Calculated properties

MgZn2O3 (space group Cmc21), +2% (010) biaxial strain by rigid-ion Morse (force field) → mean atomic volume 12.0 A^3/atom
Co4Nb4Ge7 (space group I4/mmm) by DFT (PBE) → ΔHf -0.38 eV/atom
RuNi (space group R-3m), +2% (0001) biaxial strain by LAK → theoretical E_gap 0.00 eV
KLiFeO2 (space group Cccm) by PBE+U → max. atomic spin moment ms 3.640 μ_B
VTa3Si4 (space group Pmmm) by DFT (PBE) (remark: doubtful: it includes the strain energy of another functional's geometry) → ΔHf -0.24 eV/atom
Cu3Te2 (space group P4mm), +3% biaxial strain in the (001) plane by DFT (PBEsol) → lattice constant a 4.114 angstrom, c lattice constant 5.739 angstrom, crystal density 7.623 g/cm³, ⟨dNN⟩ 2.602 angstrom, distance from copper to the closest atom in its first coordination shell 2.576 angstrom, longest center-to-vertex distance in the Cu coordination polyhedron 2.914 angstrom
Sn4GeSi3 (space group Pmm2), +2.4% biaxial strain in the (010) plane by HSE06 hybrid DFT → theoretical minimum direct band gap 0.199 eV
Nb2VSi6 (space group C222) by DFT (PBE) → theoretical E_gap 0.00 eV
Ga2S3 (space group Imm2), at 4 GPa by DFT-LDA → static dielectric constant κ 10.4; vs lab value: Ga2S3 (γ, F-43m) at ambient pressure: static permittivity 7.5 (298 K, infrared reflectivity)
ZrSi2O6 (space group C222) by HSE06@PBE → theoretical E_gap 6.79 eV
ordered Al0.5Ga0.5P (space group F-43m) by PET-OMAD-S (machine-learned potential) → ΔHf -0.48 eV/atom
ordered Zr0.5Ti0.5O2 (space group I-4m2), -1% (001) biaxial strain by rigid-ion Morse (force field) → ΔE vs. the undeformed cell 3.332 meV atom⁻¹, avg. in-plane stress (+ = tension) -4.161 GPa